| formula | system | functional | remark | result |
|---|---|---|---|---|
| non-crystalline In-Ga oxide of metal composition In:Ga = 3:1 | Ga atom (bonded to 5 O; to 6 O without the defect; 2.10 Å from the defect) at an O vacancy (charge 0; the missing O was bonded to 3 In and 1 Ga; nearest metals In at 1.8 Å, In at 2.0 Å, Ga at 2.1 Å, In at 2.7 Å and Ga at 3.7 Å) | r²SCAN | such values missed their lab check; a learned potential made the glass; it may ionize in a larger cell | gallium-71 quadrupolar coupling C_Q 13.4 MHz; asymmetry ηQ of the quadrupole coupling tensor 0.84 |
| amorphous In-Ga-Zn oxide (In:Ga:Zn = 2:3:1) | Ga atom (bonded to 4 O; 3.66 Å from the defect) at interstitial H (charge -1; as H on metal; nearest metals Ga at 1.5 Å, Ga at 2.5 Å, Ga at 2.7 Å, In at 2.9 Å and In at 3.2 Å) | LAK on r2SCAN geometries | such values missed their lab check; a learned potential made the glass; usually not the lowest form at this charge | gallium-71 quadrupolar coupling C_Q -20.2 MHz |
| amorphous mixed oxide of indium, gallium and zinc in the atomic proportions 1:3:6 | Ga atom (with a share of the trapped electrons; neighbours O at 1.84, 1.87 and 1.90 Å; nearest metal In at 2.63 Å; 1.93 Å from the defect) at an O vacancy (charge 0; the missing O was bonded to 1 In, 1 Ga and 2 Zn; nearest metals In at 1.6 Å, Ga at 1.9 Å, Zn at 2.1 Å, Zn at 2.1 Å and Zn at 3.5 Å) | LAK on r2SCAN geometries | such values missed their lab check; a learned potential made the glass | gallium-71 quadrupolar coupling C_Q 14.6 MHz; asymmetry ηQ of the quadrupole coupling tensor 0.76 |
| amorphous Ga-Zn oxide (Ga:Zn = 1:5) | Ga atom (bonded to 4 O at 1.84 to 1.89 Å), defect-free, quenched sample 4 | HSE06 on r2SCAN geometries | such values missed their lab check; a learned potential made the glass | gallium-71 quadrupolar coupling C_Q 11.7 MHz |
| non-crystalline In-Ga oxide of metal composition In:Ga = 1:5 | Ga atom (bonded to 5 O; to 6 O without the defect; 2.36 Å from the defect) at an O vacancy with two H 4.2 and 7.2 Å away (charge +2; as one H on metal and a hydroxyl; the missing O was bonded to 3 Ga; the metals nearest to the vacant site are Ga at 1.9 Å, Ga at 2.2 Å, Ga at 2.3 Å, Ga at 3.0 Å and Ga at 3.0 Å) | r²SCAN | such values missed their lab check; a learned potential made the glass | gallium-71 quadrupolar coupling C_Q -16.7 MHz; asymmetry ηQ of the quadrupole coupling tensor 0.41 |
| non-crystalline Ga-Zn oxide of metal composition Ga:Zn = 1:1 | Ga atom (with a share of the trapped electrons; neighbours O at 1.85, 1.96 and 2.31 Å; nearest metal Zn at 2.47 Å; 2.63 Å from the defect) at an O vacancy holding one H (charge -1; as H on metal; the missing O was bonded to 2 Ga and 1 Zn; nearest metals Ga at 1.9 Å, Zn at 2.1 Å, Ga at 2.6 Å, Zn at 3.0 Å and Zn at 3.1 Å) | r²SCAN | such values missed their lab check; a learned potential made the glass; metals trap two of the electrons | gallium-71 quadrupolar coupling C_Q -39.1 MHz; asymmetry ηQ of the quadrupole coupling tensor 0.86 |
| amorphous Ga2O3 | Ga atom (bonded to 4 O at 1.83 to 1.85 Å), defect-free, quenched sample 6 | HSE06 on r2SCAN geometries | such values missed their lab check; a learned potential made the glass; the sign means little, as η is near 1 | gallium-71 quadrupolar coupling C_Q -14.2 MHz |
| amorphous mixed oxide of indium, gallium and zinc in the atomic proportions 2:1:3 | Ga atom (bonded to 4 O at 1.84 to 1.89 Å), pristine, quenched model 4 | HSE06 on r2SCAN geometries | such values missed their lab check; a learned potential made the glass | gallium-71 quadrupolar coupling C_Q -17.4 MHz |